Computed values

LAK on r²SCAN geometries run on a-Ga-Zn-O (cation ratio Ga:Zn = 1:5), Zn atom (neighbours O at 1.83, 1.88 and 1.90 Å; nearest metal Zn at 2.90 Å; 2.32 Å from the defect) at an O vacancy (charge +2; the missing O was bonded to 4 Zn; nearest metals Zn at 1.9 Å, Zn at 2.0 Å, Zn at 2.3 Å, Zn at 2.4 Å and Ga at 2.9 Å) (remark: such values missed their lab check; a learned potential made the glass) finished: ⁶⁷Zn C_Q = 60.7 MHz, quadrupolar asymmetry parameter ηQ = 0.30
LAK on r²SCAN geometries run on a-In-Zn-O (cation ratio In:Zn = 1:5), Zn atom (bonded to 4 O; 2.42 Å from the defect) at interstitial H (charge +1; as a hydroxyl; nearest metals Zn at 2.4 Å, Zn at 2.4 Å, Zn at 2.6 Å, Zn at 2.6 Å and In at 2.7 Å) (remark: such values missed their lab check; a learned potential made the glass) finished: ⁶⁷Zn C_Q = -14.4 MHz
r2SCAN meta-GGA run on a-Ga-Zn-O (cation ratio Ga:Zn = 1:2), Zn atom (bonded to 4 O; 3.00 Å from the defect) at interstitial H (charge +1; as a hydroxyl; nearest metals Ga at 2.5 Å, Zn at 2.6 Å, Zn at 2.7 Å, Ga at 2.8 Å and Zn at 3.0 Å) (remark: such values missed their lab check; a learned potential made the glass; includes a lasting rearrangement of the glass) finished: ⁶⁷Zn C_Q = 21.6 MHz, quadrupolar asymmetry parameter ηQ = 0.44
r2SCAN meta-GGA run on amorphous In-Zn oxide (In:Zn = 2:1), Zn atom (bonded to 4 O; 3.79 Å from the defect) at interstitial H (charge -1; as H on metal; nearest metals In at 1.8 Å, In at 2.1 Å, In at 2.4 Å, Zn at 3.0 Å and Zn at 3.1 Å) (remark: such values missed their lab check; a learned potential made the glass; usually not the lowest form at this charge) finished: ⁶⁷Zn C_Q = 23.1 MHz, quadrupolar asymmetry parameter ηQ = 0.31
HSE06 on r²SCAN geometries run on a-In-Zn-O (cation ratio In:Zn = 1:2), Zn atom (with a share of the trapped electrons; neighbours O at 1.92, 1.98 and 2.34 Å; nearest metal Zn at 2.51 Å; 1.62 Å from the defect) at an O vacancy (charge 0; the missing O was bonded to 2 In and 2 Zn; nearest metals Zn at 1.5 Å, Zn at 1.6 Å, In at 2.3 Å, In at 2.6 Å and Zn at 2.9 Å) (remark: such values missed their lab check; a learned potential made the glass) finished: ⁶⁷Zn C_Q = 33.5 MHz, quadrupolar asymmetry parameter ηQ = 0.38
LAK on r²SCAN geometries run on a-Ga-Zn-O (cation ratio Ga:Zn = 2:1), Zn atom (neighbours O at 1.97, 2.00 and 2.02 Å; H at 1.69 Å; nearest metal Zn at 2.91 Å; 1.69 Å from the defect) at an O vacancy holding one H (charge -1; as H on metal; the missing O was bonded to 2 Ga and 2 Zn; nearest metals Ga at 1.8 Å, Zn at 2.1 Å, Zn at 2.1 Å, Ga at 2.4 Å and Ga at 3.3 Å) (remark: such values missed their lab check; a learned potential made the glass; metals trap two of the electrons; includes a lasting rearrangement of the glass) finished: ⁶⁷Zn C_Q = -16.0 MHz, quadrupolar asymmetry parameter ηQ = 0.65
LAK on r²SCAN geometries run on a-In-Zn-O (cation ratio In:Zn = 1:3), Zn atom (bonded to 4 O; 2.83 Å from the defect) at an O vacancy (charge +2; the missing O was bonded to 1 In and 2 Zn; nearest metals Zn at 2.2 Å, In at 2.2 Å, Zn at 2.2 Å, Zn at 2.5 Å and Zn at 2.8 Å) (remark: such values missed their lab check; a learned potential made the glass) finished: ⁶⁷Zn C_Q = 14.9 MHz
HSE06 on r²SCAN geometries run on amorphous indium gallium zinc oxide with an atomic ratio of In:Ga:Zn = 3:2:1, Zn atom (bonded to 3 O and 1 H; to 4 O without the defect; 1.62 Å from the defect) at an O vacancy holding one H (charge +1; as H on metal; the missing O was bonded to 1 In, 1 Ga and 2 Zn; nearest metals Ga at 1.9 Å, Zn at 2.3 Å, In at 2.5 Å, Zn at 2.6 Å and Ga at 3.2 Å) (remark: such values missed their lab check; a learned potential made the glass; includes a lasting rearrangement of the glass; the sign means little, as η is near 1) finished: ⁶⁷Zn C_Q = 18.8 MHz